Simulation summary

Q: What does LDA give for a (010)-oriented InGa2P2As surface [Cm] (8.0 Å film)?
A: The IP is 5.40 eV.

Task: estimate the PBE result for a (110)-oriented cubic BN surface (16.7 Å film).
Answer: γ_surf 2.78 J/m^2

Task: estimate the PBE+D3(BJ) result for a neutral Se-on-S antisite (SeS) (site 2 of 3) in Zr2S3Se [P3m1] (24-atom cell).
Answer: mean radial displacement of the defect's first coordination shell (positive outward) 0.084 Å and maximum host-atom displacement 0.244 Å

Q: What does PET-OMat-S+D3(BJ) (machine-learned potential) give for a (001)-oriented monoclinic Ag2CO3 surface (14.8 Å film)?
A: The γ_surf is 0.63 J/m^2.

Task: estimate the PBEsol result for Sn5GeN8 [Pm].
Answer: E_form 0.19 eV atom⁻¹

Task: estimate the PBEsol result for D019 Ti3In [P63/mmc].
Answer: E_form -0.18 eV atom⁻¹

Task: estimate the PBE result for a Ga-on-Zn substitution (GaZn) in Y2PtZn [P4/mmm] (10% Ga).
Answer: electronic DOS in a window of about ±0.4 eV centered on the Fermi energy 0.612 states/eV per atom

Q: What does PBE give for a (0001)-oriented Ni2In3 surface [P-3m1] (10.7 Å film)?
A: The electron work function is 4.12 eV.

Q: What does r2SCAN give for Pd4GeSi [P-6]?
A: The electronic DOS in a window of about ±0.4 eV centered on the Fermi energy is 0.224 states/eV per atom.

Q: What does PBEsol give for Cd2Mg5Hg3S8TeSe [Pm]?
A: The volume is 25.1 Å3/atom.

Q: What does PBE give for a neutral O vacancy (site 5 of 6) in Hf3ZrO8 [Amm2] (24-atom cell)?
A: The maximum host-atom displacement is 0.083 Å.

Task: estimate the LDA result for HgZn2Te3 [P3m1] (remark: doubtful: the gap is so narrow that the bands may be inverted).
Answer: directional harmonic mean hole mass ⟨1/mh*⟩⁻¹ 0.081 m_e